Computed values

formula & case & functional & remark & result \\
\hline
Mo(110) with half a monolayer of O adsorbed at three-fold hollows in a (2×1) pattern & S atom (bonded to H and C, and to Mo of the surface) of intact adsorbed BuSH, coverage 0.89 per nm² & r²SCAN ΔSCF on r²SCAN+rVV10 geometries & not checked against measurements; at best metastable, as a reacted form is lower & core-level S 2p3/2 binding-energy shift (relative to S bonded to H and C in gaseous BuSH, after adding the adsorbate-free surface's work function) -0.26 eV; initial-state part of the S 2p3/2 shift (relative to S bonded to H and C in gaseous BuSH, after adding the adsorbate-free surface's work function) 2.53 eV; final-state (screening) part of the S 2p3/2 shift (relative to S bonded to H and C in gaseous BuSH, after adding the adsorbate-free surface's work function) -2.79 eV \\
bare Ir(111) surface & S atom (bonded to 3 Ir of the surface) of reacted COS (split into CO (on Ir) and S (on Ir)), coverage 0.98 per nm² & RPBE ΔSCF on r²SCAN+rVV10 geometries & not checked against measurements; other products may be lower & core-level S 2p3/2 binding-energy shift (relative to S bonded to C in gaseous COS, after adding the adsorbate-free surface's work function) -3.15 eV \\
(2×2)-O/Ru(0001) (0.25 ML, hcp hollow) & S atom (in F3S, which has no bond to the surface; bonded to 3 F) of reacted SF6 (split into F3S (with no bond to the surface) and 3 × F (on Ru)), coverage 0.99 per nm² & r²SCAN ΔSCF on r²SCAN+rVV10 geometries & not checked against measurements; other products may be lower; a charge-transfer final state, so the main line may lie higher & core-level S 2p3/2 binding-energy shift (relative to S bonded to 6 F in gaseous SF6, after adding the adsorbate-free surface's work function) -6.39 eV; final-state (screening) part of the S 2p3/2 shift (relative to S bonded to 6 F in gaseous SF6, after adding the adsorbate-free surface's work function) -3.31 eV \\
bare Cu(111) surface & S atom (bonded to H and C, and to Cu of the surface) of intact adsorbed EtSH, coverage 1.14 per nm² & RPBE ΔSCF on r²SCAN+rVV10 geometries & not checked against measurements & core-level S 2p3/2 binding-energy shift (relative to S bonded to H and C in gaseous EtSH, after adding the adsorbate-free surface's work function) -0.95 eV \\
bare (110) face of NiAl & S atom (bonded to 2 Ni and 2 Al of the surface) of reacted SF4 (split into S (on Al and Ni), 2 × F (on Al and Ni) and 2 × F (on Al)), coverage 1.08 per nm² & r²SCAN ΔSCF on r²SCAN+rVV10 geometries & not checked against measurements; other products may be lower & core-level S 2p3/2 binding-energy shift (relative to S bonded to 4 F in gaseous SF4, after adding the adsorbate-free surface's work function) -11.22 eV; initial-state part of the S 2p3/2 shift (relative to S bonded to 4 F in gaseous SF4, after adding the adsorbate-free surface's work function) -6.66 eV; final-state (screening) part of the S 2p3/2 shift (relative to S bonded to 4 F in gaseous SF4, after adding the adsorbate-free surface's work function) -4.56 eV \\
bare W(110) surface & S atom (in C6H5S; bonded to C, and to 3 W of the surface) of reacted PhSH (split into C6H5S (on W) and H (on W)), coverage 0.88 per nm² & PBEsol ΔSCF on r²SCAN+rVV10 geometries & not checked against measurements; other products may be lower & core-level S 2p3/2 binding-energy shift (relative to S bonded to H and C in gaseous PhSH, after adding the adsorbate-free surface's work function) -1.40 eV \\
bare Co(0001) surface & S atom (in C2H5S; bonded to C, and to 3 Co of the surface) of the adsorbed product of the step EtSH → SEt* + H* (EtSH dissociates at a bond to H), coverage 1.19 per nm² & r²SCAN ΔSCF on r²SCAN+rVV10 geometries & not checked against measurements; the product may have lower forms & core-level S 2p3/2 binding-energy shift (relative to S bonded to H and C in gaseous EtSH, after adding the adsorbate-free surface's work function) -2.04 eV; initial-state part of the S 2p3/2 shift (relative to S bonded to H and C in gaseous EtSH, after adding the adsorbate-free surface's work function) 1.70 eV; final-state (screening) part of the S 2p3/2 shift (relative to S bonded to H and C in gaseous EtSH, after adding the adsorbate-free surface's work function) -3.74 eV \\
bare (001) surface of C54-TiSi$_{2}$ & S atom (bonded to H and C, and to Ti of the surface) of intact adsorbed EtSH, coverage 0.64 per nm² & RPBE ΔSCF on r²SCAN+rVV10 geometries & not checked against measurements; the thin slab distorts; the surface is metastable, as it has a lower form & core-level S 2p3/2 binding-energy shift (relative to S bonded to H and C in gaseous EtSH, after adding the adsorbate-free surface's work function) -1.62 eV \\
bare CoSi2(111), ending in a Si-Co-Si trilayer & S atom (bonded to H and C, and to Co of the surface) of intact adsorbed EtSH, coverage 0.91 per nm² & PBEsol ΔSCF on r²SCAN+rVV10 geometries & not checked against measurements & core-level S 2p3/2 binding-energy shift (relative to S bonded to H and C in gaseous EtSH, after adding the adsorbate-free surface's work function) -0.44 eV \\
bare (-111) surface of monoclinic HfO$_{2}$ & S atom (in C2H5S; bonded to C, and to Hf of the surface; accepting an H bond from O) of reacted EtSH (split into C2H5S (on Hf) and H (on O)), coverage 0.76 per nm² & r²SCAN ΔSCF on r²SCAN+rVV10 geometries & not checked against measurements; other products may be lower & core-level S 2p3/2 binding-energy shift (relative to S bonded to H and C in gaseous EtSH) -2.70 eV; initial-state part of the S 2p3/2 shift (relative to S bonded to H and C in gaseous EtSH) -0.49 eV; final-state (screening) part of the S 2p3/2 shift (relative to S bonded to H and C in gaseous EtSH) -2.21 eV \\
bare Si(100), with buckled dimers (p(2×2)) & S atom (bonded to H and C, and to Si of the surface) of intact adsorbed EtSH, coverage 0.85 per nm² & r²SCAN ΔSCF on r²SCAN+rVV10 geometries & not checked against measurements; at best metastable, as a reacted form is lower & core-level S 2p3/2 binding-energy shift (relative to S bonded to H and C in gaseous EtSH) 0.07 eV; initial-state part of the S 2p3/2 shift (relative to S bonded to H and C in gaseous EtSH) 2.86 eV; final-state (screening) part of the S 2p3/2 shift (relative to S bonded to H and C in gaseous EtSH) -2.79 eV \\
bare (110) face of RuAl & S atom (in CH3S; bonded to C, and to 2 Ru of the surface) of reacted MeSH (split into CH3S (on Ru) and H (on Ru)), coverage 1.00 per nm² & r²SCAN ΔSCF on r²SCAN+rVV10 geometries & not checked against measurements; other products may be lower & core-level S 2p3/2 binding-energy shift (relative to S bonded to H and C in gaseous MeSH, after adding the adsorbate-free surface's work function) -2.39 eV; initial-state part of the S 2p3/2 shift (relative to S bonded to H and C in gaseous MeSH, after adding the adsorbate-free surface's work function) 1.52 eV; final-state (screening) part of the S 2p3/2 shift (relative to S bonded to H and C in gaseous MeSH, after adding the adsorbate-free surface's work function) -3.91 eV \\
clean Si$_{0.5}$Ge$_{0.5}$(100)-p(2×2) with buckled dimers & S atom (in SH; bonded to H, and to Si of the surface) of reacted H2S (split into SH (on Si) and H (on Ge)), coverage 0.82 per nm² & HSE06 ΔSCF on r²SCAN+rVV10 geometries & not checked against measurements; one random arrangement of the alloy; other products may be lower & core-level S 2p3/2 binding-energy shift (relative to S bonded to 2 H in gaseous H2S) -3.05 eV \\
β-Si$_{3}$N$_{4}$ (0001) with surface densities of 6.0 nm⁻² for NH$_{2}$ and 6.0 nm⁻² for NH & S atom (in CH3O3S, which has no bond to the surface; bonded to 3 O and C; accepting an H bond from N) of reacted MeSO3H (split into CH3O3S (with no bond to the surface) and H (on N)), coverage 0.67 per nm² & r²SCAN ΔSCF on r²SCAN+rVV10 geometries & not checked against measurements; other products may be lower & core-level S 2p3/2 binding-energy shift (relative to S bonded to 3 O and C in gaseous MeSO3H) -3.10 eV; initial-state part of the S 2p3/2 shift (relative to S bonded to 3 O and C in gaseous MeSO3H) -1.87 eV; final-state (screening) part of the S 2p3/2 shift (relative to S bonded to 3 O and C in gaseous MeSO3H) -1.23 eV \\
(101) surface of α-cristobalite SiO$_{2}$ with a single-silanol density of 4.9 nm⁻² & S atom (in C2H7HfO2S; bonded to H and Hf; accepting an H bond from O) of the adsorbed product of the step O-Hf(OMe)3* + H2S → O-Hf(OMe)2(SH)* + MeOH (earlier: Hf(OMe)4 monomer binds at O-H and loses OMe as MeOH), coverage 0.61 per nm² & r²SCAN ΔSCF on r²SCAN+rVV10 geometries & not checked against measurements; the product may have lower forms & core-level S 2p3/2 binding-energy shift (relative to S bonded to 2 H in gaseous H2S) -2.20 eV; initial-state part of the S 2p3/2 shift (relative to S bonded to 2 H in gaseous H2S) -0.45 eV; final-state (screening) part of the S 2p3/2 shift (relative to S bonded to 2 H in gaseous H2S) -1.75 eV \\
bare Rh(111) & S atom (bonded to H and C, and to 2 Rh of the surface) of intact adsorbed EtSH, coverage 1.01 per nm² & r²SCAN ΔSCF on r²SCAN+rVV10 geometries & not checked against measurements; at best metastable, as a reacted form is lower & core-level S 2p3/2 binding-energy shift (relative to S bonded to H and C in gaseous EtSH, after adding the adsorbate-free surface's work function) 0.02 eV; initial-state part of the S 2p3/2 shift (relative to S bonded to H and C in gaseous EtSH, after adding the adsorbate-free surface's work function) 3.48 eV; final-state (screening) part of the S 2p3/2 shift (relative to S bonded to H and C in gaseous EtSH, after adding the adsorbate-free surface's work function) -3.46 eV \\